Computed values

Crystal & System & Functional & Remark & Result \\
\hline
TiN(111) with a full layer of O in the places of the next N, and H on one O in three, carrying the product of O-H* + MoO2Br2 → O-MoO2Br* + HBr & reaction MoO2Br* + H2 → MoHOBr(OH)*, 0.93 nm² cell & r²SCAN+rVV10 & other bonds change too; the reference surface relaxed to a lower form & Bader charge on the reacting Mo atom in the transition state 2.22 e; Bader charge on the reacting O atom in the transition state -1.16 e \\
Ru (0001), bare & reaction [C4H10O3Si]H* + HfCp(NMe2)3 → [C4H10O3Si]Hf(C5H5)(NMe2)2* + HNMe2 (HfCp(NMe2)3 = (cyclopentadienyl)tris(dimethylamido)hafnium) at a full inhibitor layer of butyltrihydroxysilane (bound by Si(nBu)(OH)3 → SiC4H11O3* + ½ H2; 5.1 per nm²), less one molecule per cell,, 1.57 nm² cell, gas at 10 Pa & transition-state theory on r²SCAN+rVV10 & not checked against measurements; a product has no bond to the surface, and might desorb; an unconfirmed saddle; the reference layer relaxed to a lower form; the separated products may be too high; with estimated vibrations & log10(r_net / s⁻¹) per site at 150 °C, competing reactions neglected -15.4; log10(r_net / s⁻¹) per site at 250 °C, competing reactions neglected -13.8; log10(r_net / s⁻¹) per site at 350 °C, competing reactions neglected -12.6 \\
W (110), bare & reaction [C4H9S]* + WF6 → F* + [C4H9S]WF5* at a full inhibitor layer of butanethiol (bound by BuSH → C4H9S* + ½ H2; 6.1 per nm²), 1.48 nm² cell & rev-vdW-DF2//r²SCAN+rVV10 & not checked against measurements; a higher saddle may lie on the way; an inhibitor lifts off the surface, over an unknown barrier; includes a rearrangement of the surface; the top may be a constrained point on the way into the layer & E_TS − E(separated reactants) 1.32 eV \\
a-SiO2 with a surface OH coverage of 4.1 per nm² & reaction [C8H17O3P]H* + HfCp(NMe2)3 → [C8H17O3P]Hf(C5H5)(NMe2)2* + HNMe2 (HfCp(NMe2)3 = (cyclopentadienyl)tris(dimethylamido)hafnium) at a full inhibitor layer of octylphosphonic acid (bound by OctPO3H2 + OH* → PC8H18O3* + H2O; 4.1 per nm²), 1.45 nm² cell & ωB97M-V//r²SCAN+rVV10 & not checked against measurements; from a constrained structure, not a true saddle; one patch of a glass that a learned potential made; the slab has a lower form & E_TS − E(separated reactants) 3.09 eV; activation energy E_a referenced to the adsorbed state 3.88 eV \\